Calculated properties

With r2SCAN-D4//ωB97X-D3(BJ), we obtain for the gas-phase dissociative ionization e⁻ + MgCp → Mg + Cp⁺ + 2 e⁻ (remark: not checked against measurements) a minimum energy thermochemically required for the reaction at 0 K of 10.33 eV.